{"formula": "the gas-phase abstraction Ru(EtCp)(dmpd) + CH3 → Ru(cyclo[C(CH2CH2)CHCHCHCH])(dmpd) + CH4", "case": "dmpd: 2,4-dimethylpentadienyl", "xc": "transition-state theory with Eckart tunneling on PW6B95-D3(BJ)//ωB97X-D3(BJ)", "remark": "not checked against measurements", "log10(k_∞/cm³ molecule⁻¹ s⁻¹) at 100 °C": -19.2, "log10(k_∞/cm³ molecule⁻¹ s⁻¹) at 200 °C": -18.1, "log10(k_∞/cm³ molecule⁻¹ s⁻¹) at 300 °C": -17.3, "log10(k_∞/cm³ molecule⁻¹ s⁻¹) at 400 °C": -16.7}
{"formula": "metathesis reaction WOCl4 + Zn(C2H5)2 → WO(C2H5)Cl3 + Zn(C2H5)Cl in the gas phase", "xc": "transition-state theory with Eckart tunneling on r²SCAN-D4//ωB97X-D3(BJ) (ωB97X-V for some structures)", "remark": "not checked against measurements; overstated, as the saddle lies below the reactants; another path may be far faster", "log10(k_∞/cm³ molecule⁻¹ s⁻¹) at 100 °C": -12.7, "log10(k_∞/cm³ molecule⁻¹ s⁻¹) at 200 °C": -13.3, "log10(k_∞/cm³ molecule⁻¹ s⁻¹) at 300 °C": -13.7, "log10(k_∞/cm³ molecule⁻¹ s⁻¹) at 400 °C": -13.9}
{"formula": "the gas-phase oxidative addition CuCl + CH3CH2I → Cu(C2H5)ClI", "xc": "transition-state theory with Eckart tunneling on PBE0-D3(BJ)//ωB97X-D3(BJ)", "remark": "the same calculation in ωB97M-V missed its lab check on rates; a lower saddle may exist; needs a change of spin, so may be far slower; may be far slower at low pressure; the pair may be trapped as a complex; a path in another spin may be far faster; backside and radical paths weren't searched", "log10 k (k in cm³ molecule⁻¹ s⁻¹, 100 °C, triplet path, high-pressure limit)": -34.2, "log10 k (k in cm³ molecule⁻¹ s⁻¹, 200 °C, triplet path, high-pressure limit)": -29.7, "log10 k (k in cm³ molecule⁻¹ s⁻¹, 300 °C, triplet path, high-pressure limit)": -26.7, "log10 k (k in cm³ molecule⁻¹ s⁻¹, 400 °C, triplet path, high-pressure limit)": -24.5}
{"formula": "gas-phase oxidative addition of SiH4 to MoI4 to form MoH(SiH3)I4", "xc": "transition-state theory with Eckart tunneling on PW6B95-D3(BJ)//ωB97X-D3(BJ)", "remark": "the same calculation in ωB97M-V missed its lab check on rates; part of the path wasn't followed, so the barrier may be higher; needs a change of spin, so may be far slower; may be far slower at low pressure; a path in another spin may be far faster", "singlet-channel log₁₀[k_∞(100 °C)/(cm³ molecule⁻¹ s⁻¹)]": -34.1, "singlet-channel log₁₀[k_∞(200 °C)/(cm³ molecule⁻¹ s⁻¹)]": -29.6, "singlet-channel log₁₀[k_∞(300 °C)/(cm³ molecule⁻¹ s⁻¹)]": -26.6, "singlet-channel log₁₀[k_∞(400 °C)/(cm³ molecule⁻¹ s⁻¹)]": -24.5}
{"formula": "gas-phase silylation Ir(acac)(CO)2 + SiH2Cl2 → Ir(SiHCl2)(CO)2 + Hacac", "case": "Hacac: acetylacetone (enol), acac: acetylacetonate", "xc": "transition-state theory with Eckart tunneling on PW6B95-D3(BJ)//ωB97X-D3(BJ)", "remark": "not checked against measurements", "log10(k_∞/cm³ molecule⁻¹ s⁻¹) at 100 °C": -27.9, "log10(k_∞/cm³ molecule⁻¹ s⁻¹) at 200 °C": -25.0, "log10(k_∞/cm³ molecule⁻¹ s⁻¹) at 300 °C": -23.1, "log10(k_∞/cm³ molecule⁻¹ s⁻¹) at 400 °C": -21.8}
{"formula": "the gas-phase protolysis SiH2Cl2 + N2H4 → SiHCl2NHNH2 + H2", "xc": "transition-state theory with Eckart tunneling on r²SCAN-D4//ωB97X-D3(BJ)", "remark": "the same calculation in ωB97M-V missed its lab check on rates", "log10(k_∞/cm³ molecule⁻¹ s⁻¹) at 100 °C": -28.9, "log10(k_∞/cm³ molecule⁻¹ s⁻¹) at 200 °C": -25.9, "log10(k_∞/cm³ molecule⁻¹ s⁻¹) at 300 °C": -23.9, "log10(k_∞/cm³ molecule⁻¹ s⁻¹) at 400 °C": -22.4}
{"formula": "gas-phase silylation reaction BCl3 + Si2H6 → BCl2SiH3 + SiH3Cl", "xc": "transition-state theory with Eckart tunneling on PBE0-D3(BJ)//ωB97X-D3(BJ)", "remark": "not checked against measurements", "log10(k_∞/cm³ molecule⁻¹ s⁻¹) at 100 °C": -34.7, "log10(k_∞/cm³ molecule⁻¹ s⁻¹) at 200 °C": -30.4, "log10(k_∞/cm³ molecule⁻¹ s⁻¹) at 300 °C": -27.6, "log10(k_∞/cm³ molecule⁻¹ s⁻¹) at 400 °C": -25.6}
{"formula": "the gas-phase oxidative addition Ir(C2H4)Cp + CH3OH → IrH(C2H4)(CH3O)Cp", "xc": "transition-state theory with Eckart tunneling on PW6B95-D3(BJ)//ωB97X-D3(BJ)", "remark": "the same calculation in ωB97M-V missed its lab check on rates; overstated, as the saddle lies below the reactants; may be far slower at low pressure", "log10(k_∞/cm³ molecule⁻¹ s⁻¹) at 100 °C": -15.5, "log10(k_∞/cm³ molecule⁻¹ s⁻¹) at 200 °C": -15.4, "log10(k_∞/cm³ molecule⁻¹ s⁻¹) at 300 °C": -15.2, "log10(k_∞/cm³ molecule⁻¹ s⁻¹) at 400 °C": -15.1}
{"formula": "gas-phase reaction Mo(CO)5 + Si(OH)(OSiH3)3 → MoH(OSi(OSiH3)3)(CO)5", "case": "second reactant: a molecular model of a lone silanol; surface modeled: silica", "xc": "transition-state theory with Eckart tunneling on PBE0-D3(BJ)//ωB97X-D3(BJ)", "remark": "not checked against measurements", "log10(k_∞/cm³ molecule⁻¹ s⁻¹) at 100 °C": -26.2, "log10(k_∞/cm³ molecule⁻¹ s⁻¹) at 200 °C": -24.3, "log10(k_∞/cm³ molecule⁻¹ s⁻¹) at 300 °C": -22.9, "log10(k_∞/cm³ molecule⁻¹ s⁻¹) at 400 °C": -22.0}
{"formula": "gas-phase protolysis Ru(CH3)Cp(CO)2 + N2H4 → Ru(NH2NH)Cp(CO)2 + CH4", "xc": "transition-state theory with Eckart tunneling on PBE0-D3(BJ)//ωB97X-D3(BJ)", "remark": "the same calculation in ωB97M-V missed its lab check on rates", "log10(k_∞/cm³ molecule⁻¹ s⁻¹) at 100 °C": -36.8, "log10(k_∞/cm³ molecule⁻¹ s⁻¹) at 200 °C": -32.3, "log10(k_∞/cm³ molecule⁻¹ s⁻¹) at 300 °C": -29.2, "log10(k_∞/cm³ molecule⁻¹ s⁻¹) at 400 °C": -27.0}
{"formula": "gas-phase silylation reaction MoOF4 + SiH4 → MoO(SiH3)F3 + HF", "xc": "transition-state theory with Eckart tunneling on PBE0-D3(BJ)//ωB97X-D3(BJ) (ωB97X-V for some structures)", "remark": "not checked against measurements", "log10(k_∞/cm³ molecule⁻¹ s⁻¹) at 100 °C": -36.3, "log10(k_∞/cm³ molecule⁻¹ s⁻¹) at 200 °C": -31.4, "log10(k_∞/cm³ molecule⁻¹ s⁻¹) at 300 °C": -28.0, "log10(k_∞/cm³ molecule⁻¹ s⁻¹) at 400 °C": -25.6}
{"formula": "vapor-phase SiH4 addition to VOCl3 producing VH(SiH3O)Cl3", "xc": "transition-state theory with Eckart tunneling on PW6B95-D3(BJ)//ωB97X-D3(BJ)", "remark": "not checked against measurements; may be far slower at low pressure", "log10(k_∞/cm³ molecule⁻¹ s⁻¹) at 100 °C": -27.2, "log10(k_∞/cm³ molecule⁻¹ s⁻¹) at 200 °C": -24.2, "log10(k_∞/cm³ molecule⁻¹ s⁻¹) at 300 °C": -22.3, "log10(k_∞/cm³ molecule⁻¹ s⁻¹) at 400 °C": -20.8}